Simulation summary

DFT (r2SCAN) predicts that an In atom (bonded to 5 O and 1 H; to 6 O without the defect; 1.99 Å from the defect) at an O vacancy holding one H (charge -1; as H on metal; the missing O was bonded to 2 In and 2 Zn; nearest metals Zn at 2.1 Å, In at 2.2 Å, In at 2.3 Å, Zn at 2.3 Å and Ga at 3.4 Å) in low-density a-InGaZnO₄ (ρ = 5.24 g/cm³) (remark: not checked against measurements; a learned potential made the glass; it may ionize in a larger cell; metals trap two of the electrons, and in HSE06 such forms are almost never as stable as charge +1; without the cell's charged background, about 0.2 eV higher per unit of positive charge; with the core hole its sign may differ) has an initial-state In 1s binding-energy shift (relative to its element's mean in the defect-free film) of 0.33 eV and an initial-state In 1s binding-energy shift (relative to the same atom without the defect) of 0.21 eV.